Simulation summary

With r²SCAN, we obtain for Ta4NiSi (P4/mcc, no. 124) a transport spin polarisation Pt (negative for minority spin) of 0.0 %, a ħω_p (minimum over directions) of 2.08 eV, a largest principal value of the plasma frequency tensor of 3.20 eV, a bulk resistivity times mean free path, ρ0λ of 20.3 10⁻¹⁶ Ω m², a ρλ along the best axis of 13.9 10⁻¹⁶ Ω m² and a resistivity times electron mean free path along the axis where the product is largest of 26.5 10⁻¹⁶ Ω m².